[r2SCAN] CsCaRh4As4 in P4/mmm: G = 25.5 GPa, E = 67.3 GPa
[r2SCAN] YAlC in Cmcm: G = 74 GPa, E = 181 GPa
[r2SCAN+rVV10] TlTiNbO5 in P21/m: G = 23 GPa, E = 62 GPa
[PBE] LiPdAl2 in Fm-3m: G = 54 GPa, E = 139 GPa
[r2SCAN] KBaW2O6 in P4/mmm: G = 119 GPa, E = 301 GPa
[r2SCAN+rVV10] Ba2HgBi6 in Fm-3m: G = 5 GPa, E = 14.4 GPa
[PBE] SrPt2 in P6/mmm: G = 34.9 GPa, E = 92 GPa
[r2SCAN] Ti2AlB2 in P-6m2: G = 147 GPa, E = 341 GPa